When the reaction Mo(PF3)6* → Mo(PF3)5* + PF3* on Mo(110) is calculated with harmonic transition-state theory on RPBE//rev-vdW-DF2 (remark: only an estimate, as no saddle converged; a reactant or product has no intact minimum; further bonds break past the saddle), the log10 of the reaction probability per collision from the gas (300 °C) is -28.0.

When the dissociation of adsorbed CH3OH into adsorbed CH2OH and H on CH3-precovered Ru(0001) (5.9 CH3 per nm²) (1.02 nm² cell) is calculated with harmonic transition-state theory on RPBE//rev-vdW-DF2 (remark: any barrier to entering the layer is left out), the log10 of the reaction probability per collision from the gas (300 °C, if the layer doesn't block it) is -13.9.

We ran harmonic transition-state theory on RPBE//rev-vdW-DF2 on dissociation of adsorbed Rh(acac)(CO)2 into Rh(CO)2* and acac* on rhodium(211) bearing a CO precoverage of 7.3 nm⁻² (1.78 nm² cell, acac: acetylacetonate) (remark: may be too fast, as any rise to the separated fragments isn't counted) and found that its log10 of the reaction probability per collision from the gas (300 °C, if the layer doesn't block it) is -22.3.

We ran harmonic transition-state theory on RPBE//rev-vdW-DF2 on the reaction Ir(cod)(Cp)* → Ir(cod)* + (Cp)* on Ir(211) precovered with 7.7 NH per nm² (1.82 nm² cell, cod: 1,5-cyclooctadiene) (remark: a lower path may have been missed; DFT didn't follow the whole path; may be too fast, as any rise to the separated fragments isn't counted) and found that its log10 of the reaction probability per collision from the gas (300 °C, if the layer doesn't block it) is -35.7.